Calculated properties

When the reaction C2H5* → C2H4* + H* on Ru(0001) is calculated with harmonic transition-state theory on optB88-vdW//rev-vdW-DF2 (remark: the same calculation in rev-vdW-DF2 missed its lab check on barriers), the lg(k_fwd/s⁻¹) at 200 °C is 10.4, the lg(k_fwd/s⁻¹) at 300 °C is 10.8, the lg(k_fwd/s⁻¹) at 400 °C is 11.1 and the log10 kb (s⁻¹ per site, unit coverages) at 300 °C is 7.3.